transition-state theory on r²SCAN+rVV10 (no better than guessing on published processes) predicts that the initial uptake of tetrakis(dimethylamido)hafnium after the inhibitor hexamethyldisilazane (100 Pa; a full layer wherever it stays) on bare W(110) versus amorphous HfO2 with 6.7 OH per nm² (precursor at 10 Pa) (remark: this method missed its lab check on sticking probabilities; first steps on ideal surfaces, not a film's selectivity; one patch of a glass that a learned potential made; this approach missed its lab check on selectivity) has a log10 of the uptake rate ratio of W(110) to HfO2 at 150 °C of -11.0, a log10 of the uptake rate ratio of W(110) to HfO2 at 250 °C of -11.0 and a log10 of the uptake rate ratio of W(110) to HfO2 at 350 °C of -10.9.

LAK on r²SCAN geometries gives a Ga atom (bonded to 4 O; 3.92 Å from the defect) at an O vacancy (charge 0; the missing O was bonded to 3 In and 1 Ga; nearest metals Ga at 1.4 Å, In at 1.9 Å, In at 2.2 Å, In at 2.6 Å and Ga at 3.4 Å) in InGaZnO4 in the amorphous phase (remark: such values missed their lab check; a learned potential made the glass) a C_Q(⁷¹Ga) of 23.1 MHz.

r²SCAN+rVV10 predicts that the reaction [C2H3O2]* + Mo(C6H6)2 → [C2H3O2]Mo(C6H6)* + C6H6 at a full inhibitor layer of acetic acid (bound by AcOH → C2H3O2* + ½ H2; 5.6 per nm²), less one molecule per cell, on clean TiN(100) (1.78 nm² cell) (remark: not checked against measurements; a structure isn't fully relaxed; from a constrained structure, not a true saddle) has a transition-state energy relative to the separated reactants of 2.60 eV.

r²SCAN ΔSCF predicts that an O atom (neighbours Zn at 1.93 Å (which has 4 O), Zn at 1.94 Å (4 O), Zn at 1.97 Å (4 O), Zn at 1.97 Å (4 O); 2.82 Å from the defect) at an O vacancy (charge 0; the missing O was bonded to 1 In and 3 Zn; nearest metals Zn at 1.7 Å, In at 1.9 Å, Zn at 2.1 Å, Zn at 2.4 Å and Zn at 3.2 Å) in amorphous InZnO_x (In/Zn = 1/3) (remark: not checked against measurements; a learned potential made the glass; it may ionize in a larger cell) has an O 1s chemical shift in binding energy, referenced to the average of all O sites in the defect-free film of 0.12 eV.

B3LYP-D4/C-PCM with no outer waters predicts that C6H19N4⁺(aq) (singlet, protonated at amine N; ligand, in any protonation state: triethylenetetramine) has a distance from the most positive H to its bonded N atom of 1.028 Å and a zero-point energy of 718.6 kJ mol⁻¹.

scalar-relativistic MP2 gives a single gas-phase pair of neutral Be and Ba atoms (lowest electronic state found, head-on collision, by centre-of-mass energy) (remark: not checked against measurements) an internuclear separation at closest approach for E = 1 eV of 2.540 Å, an internuclear separation at closest approach for E = 30 eV of 1.196 Å, an internuclear separation at closest approach for E = 100 eV of 0.861 Å, an internuclear separation at closest approach for E = 300 eV of 0.606 Å, an internuclear separation at closest approach for E = 1000 eV of 0.3849 Å and an internuclear separation at closest approach for E = 3000 eV of 0.2387 Å.

PBEsol + Landauer transport gives interstitial O at the asymmetric 104° grain boundary (2 -3 5)/(-1 0 -1) in MnP-type NiSi (site ranked 80 of 156 from the most stable by a learned potential, 0.79 solute atoms per nm²) (remark: the same calculation in r2SCAN missed its lab check on pure metals' clean boundaries; may depend on the cell's size; may not be converged) an excess specific resistance relative to the clean boundary of 0.18 fΩ m², a resistance-area product of 2.03 fΩ m², a ⟨R⟩ for electrons impinging from the (2 -3 5) grain of 53.5 %, a ⟨R⟩ for electrons impinging from the (-1 0 -1) grain of 57.0 % and an area-normalized Landauer conductance of 0.2717 ×10¹⁵ S/m².

HSE06 on r²SCAN geometries gives an In atom (bonded to 6 O at 2.10 to 2.31 Å) in amorphous InGaO_x (In/Ga = 3/1) (defect-free, quenched sample 1) (remark: such values missed their lab check, which had only other elements; a learned potential made the glass) a C_Q(¹¹⁵In) of -182 MHz.

r²SCAN + defect scattering theory gives cubic Mo3Si in Pm-3n (remark: not checked against measurements) a residual resistivity per at.% excess Mo in the dilute limit, with Mo_Si antisite defects of 23.5 μΩ-cm and a residual resistivity per at.% excess Si in the dilute limit, with Si_Mo antisite defects of 14.2 μΩ-cm.

PW6B95-D3(BJ)//ωB97X-D3(BJ) predicts that the insertion CuCl(g) + SiCl2(g) → Cu(SiCl3)(g) (remark: the same calculation in ωB97M-V missed its lab check on transition metals' reaction enthalpies) has a H(products) − H(reactants) at 298 K of -182.2 kJ mol⁻¹.

ωB97M-V//PBE0-D3(BJ) predicts that the gas-phase reaction TiCp2(OtBu)2 → TiCp2(OH)(OtBu) + Me2C=CH2 (remark: not checked against measurements) has a molar enthalpy of reaction, Δ_rH_m, at 298 K of 60.4 kJ mol⁻¹, a reaction free energy at 298 K and 1 bar of 4 kJ mol⁻¹, a reaction free energy at 500 K and 1 bar of -36 kJ mol⁻¹ and a reaction free energy at 700 K and 1 bar of -76 kJ mol⁻¹.

ωB97X-D3(BJ) predicts that the product complex of the gas-phase abstraction MoOCl3 + CH3 → MoOCl2 + CH3Cl (triplet) has a relative entropy at 298 K and 1 bar (vs. separated reactants) of -133.7 J/(mol K), a Hirshfeld charge of the first reactant fragment of -0.17 e and a Nα − Nβ on the first reactant fragment of 1.99.

r²SCAN ΔSCF predicts that a Ga atom (with a share of the trapped electrons; neighbours O at 1.84, 1.98 and 2.01 Å; nearest metal Zn at 2.45 Å; 1.68 Å from the defect) at an O vacancy (charge 0; the missing O was bonded to 1 In, 1 Ga and 1 Zn; nearest metals Zn at 1.5 Å, Ga at 1.7 Å, In at 2.1 Å, Ga at 2.9 Å and Zn at 3.5 Å) in amorphous In-Ga-Zn oxide (In:Ga:Zn = 2:1:1) (remark: not checked against measurements; a learned potential made the glass) has a Ga 2p chemical shift in binding energy, referenced to the average of all Ga sites in the defect-free film of -0.19 eV.

r²SCAN-D4//PBE0-D3(BJ) gives the gas-phase reaction SiH2F2 → SiHF2 + H a bond-breaking enthalpy at 298 K of 382.0 kJ mol⁻¹.

ωB97X-D3(BJ) gives gaseous MoCp(allyl)(CO)2 (name: (allyl)dicarbonyl(cyclopentadienyl)molybdenum) a charge on the Mo atom from Hirshfeld population analysis (HPA) of 0.38 e, a Hirshfeld charge of the cyclopentadienyl ligand of -0.02 e, a Hirshfeld charge of the allyl group of -0.10 e and a stockholder (Hirshfeld) charge on each carbon monoxide ligand of -0.13 e.

PBEsol ΔSCF on HSE06 geometries gives an O atom (bonded to 2 Si at 1.62 Å with an angle of 121°; 5.1 Å into the amorphous SiO2 from the interface) in a stack of SiO2 on Si0.75Ge0.25(110) strained to Si (remark: atoms' shifts narrowly missed their lab check; one small model of the interface) an O 1s binding energy shift relative to the average inside the amorphous SiO2 of -0.08 eV, an initial-state O 1s core-level shift with respect to the average line position inside the a-SiO2 of -0.08 eV and a final-state contribution to the O 1s core-level shift relative to the mean line inside the amorphous SiO2 of 0.00 eV.

rev-vdW-DF2 gives MoF2* dissociation to MoF* + F* at the (111) surface of molybdenum (remark: this method puts whole depositions too far uphill) a ΔEr (each adsorbed species calculated separately) of 0.12 eV.

RPBE gives a 2-atom Rh cluster on bare C54-TiSi2(001) (lowest form found, including any reaction with the surface) (remark: the same calculation in r2SCAN+rVV10 missed its lab check; may include a change of the surface itself; it reacts with the surface, and a lower structure may well be missing; the thin slab distorts; the surface is metastable, as it has a lower form) an energy gain per atom on clustering of isolated adatoms (positive if clustering is favorable) of -0.36 eV.

rev-vdW-DF2//r²SCAN+rVV10 gives the reaction OH* + AcOH → OAc* + H2O (AcOH = acetic acid) on amorphous TiO2 with 4.1 OH per nm² (1.46 nm² cell) (remark: not checked against measurements; one patch of a glass that a learned potential made) a reaction energy from the separated reactants to the adsorbed products of -1.03 eV, a reaction energy including product desorption, relative to the separated reactants of -0.63 eV and a by-product desorption energy of 0.40 eV.

r2SCAN gives an interstitial H atom paired with a Ti substitutional on Hf in monoclinic HfZrO4 in Pc (polar orthorhombic phase, Hf and Zr in alternate (001) planes, charge +1, C1 symmetry, local vibrational mode: the highest of 2, mainly a stretch of O-H) a ν_anh(0→1) of the uncoupled mode of 3453 1/cm, an anharmonic v = 0 → 2 transition wavenumber of 6728 1/cm, an anharmonically corrected fundamental band position after H-to-D exchange of 2545 1/cm, a hydrogen-to-deuterium ratio of anharmonic vibrational wavenumbers of 1.357 and a relative anharmonic shift from the harmonic wavenumber of -4.7 %.

LDA predicts that rutile TiO2 with 3 substitutional Sc_Ti and 1 interstitial Sc in 16 formula units (lowest arrangement found, stress-free, space group P1, the ideal rutile cell's axes a ≤ b) (remark: not checked against measurements; the rutile cell can't hold a distortion that may lower it) has a lattice parameter a of 4.643 Å, a lattice parameter b of 4.754 Å, a length of lattice vector c of 2.948 Å, a volume per formula unit of 32.51 Å³ and a largest departure of a unit-cell angle from 90° of 2.4 degrees.

PBEsol on rescaled r²SCAN geometries predicts that the substitutional-interstitial Ru-H pair (Ru on the Cu site) in cubic Cu in Fm-3m (108-site supercell) (remark: not checked against measurements; only an order of magnitude, with no vibrational entropy) has a log₁₀ K_pair at 100 °C (dilute-limit equilibrium ratio of pair concentration to the product of isolated-solute concentrations, all per host atom) of 4.7 and a log₁₀ K_pair at 400 °C (dilute-limit equilibrium ratio of pair concentration to the product of isolated-solute concentrations, all per host atom) of 3.0.

r2SCAN gives N on O's site next to interstitial H in β-Ga2O3 in C2/m (charge 0, at a 3-fold site of O, Cs symmetry, local vibrational mode: the 3rd highest of 3, a bend or wag of H across its bond to N) a harmonic wavenumber of 1194 1/cm, a harmonic vibrational frequency of the deuterated defect (H → D) of 891 1/cm and a harmonic LVM frequency (defect nitrogen as ¹⁵N instead of ¹⁴N) of 1192 1/cm.

optB86b-vdW predicts that an antiparallel bilayer of HfS2 in AbC AcB stacking (under a vertical pressure of 8 GPa, sites lettered from the bottom, anions in capitals) (remark: not checked against measurements) has an electrostatic potential offset between vacuum plateaus (top minus bottom) of 10.2 mV, an interlayer shear mode of rigid layers of 28.4 1/cm, an interlayer breathing mode of rigid layers of 65.2 1/cm and an average electrostatic potential at the top-layer atoms relative to the bottom-layer atoms of -2.0 mV.

r²SCAN-D4//ωB97X-D3(BJ) predicts that an intermediate of the gas-phase ligand exchange RhCl(PF3)2 + AlI3 → RhI(PF3)2 + AlClI2 (singlet, with both the old and the new bonds) (remark: not checked against measurements) has an enthalpy relative to the separated reactants at 298 K of -187.8 kJ mol⁻¹.

transition-state theory on r²SCAN+rVV10 gives the reaction O-H* + Hf(MeCp)2Me2 → O-Hf(MeCp)2Me* + CH4 (Hf(MeCp)2Me2 = dimethylbis(methylcyclopentadienyl)hafnium) at a full inhibitor layer of (dimethylamino)trimethylsilane (bound by SiMe3(NMe2) + H* → SiC3H9* + C2H7N; 2.8 per nm²) on a-SiO2 (4.1 OH/nm²) (1.45 nm² cell, gas at 10 Pa) (remark: not checked against measurements; a spectator ligand has slipped on or left its metal; from a constrained structure, not a true saddle; one patch of a glass that a learned potential made; the slab has a lower form; with estimated vibrations) a log10 of the net turnover frequency in s⁻¹ at 150 °C, neglecting competing reactions of -23.1, a log10 of the net turnover frequency in s⁻¹ at 250 °C, neglecting competing reactions of -19.2 and a log10 of the net turnover frequency in s⁻¹ at 350 °C, neglecting competing reactions of -16.5.

ωB97M-V//ωB97X-D3(BJ) gives gaseous NFCl (name: chlorofluoronitrogen) (remark: a ground state's spin is unsure) a Cl(3p) character of the attached electron's orbital after anion fragmentation of 96 % and a root-mean-square radius of the orbital occupied by the excess electron in the dissociated anion of 1.3 Å.

r2SCAN gives interstitial O near the interface of amorphous Al2O3 on amorphous InGaZnO4 (5.3 Å into the amorphous InGaZnO4 from interface 2, bonded to 1 Ga + 1 O + 1 Zn at charge +2, bonded to 1 Ga + 2 In at charge -2) (remark: one site in one model; one charge is only metastable; the glass itself may hold the carrier; the defect moves or rebonds away from this site; its depth differs with its charge; the same calculation in HSE06 missed its lab check) a defect level (+2/+1) above EV of a-InGaZnO4 of -0.08 eV.

PBEsol (partly with r²SCAN force constants) + T-matrix and Boltzmann transport gives an interstitial N atom in 3C-SiC in F-43m (neutral, 1 unpaired electron, 1e20 defects/cm³, 300 K, relaxation-time approximation) (remark: the same calculation in r2SCAN missed its lab check; leaves out scattering by the defect's spin or reorientation; may not be converged in the phonon mesh; from a small supercell, whose images affect the defect strongly; rough, as its distortion may be an artifact of one k-point) a frequency below which phonons carry 50% of the heat of 2.6 THz and a MFP below which phonons contribute 50% of the lattice thermal conductivity of 910 nm.

PBE0-D3(BJ)//ωB97X-D3(BJ) gives the gas-phase protolysis Zn(C2H5)2 + HI → Zn(C2H5)I + C2H6 (remark: the same calculation in ωB97M-V missed its lab check on activation energies) an activation enthalpy ΔH‡ at 298 K for the singlet pathway from isolated reactants of 1.0 kJ mol⁻¹.

r2SCAN gives an interstitial H atom in trigonal Nb2N in P-31m (another low site, H next to 6 Nb and 2 N, 2.17 Å from the nearest ideal Nb site) (remark: rough, from a coarse k-mesh) a relaxation volume ΔV_rel of 0.8 Å³.

HISS gives an H-occupied O vacancy in amorphous Ga-Zn oxide with Ga:Zn = 1:5 (Fermi level at the conduction band minimum, against ½O2 and ½H2) (remark: a learned potential made the glass; not checked against measurements) a σ(E_f) over sites, q = +1 of 0.46 eV.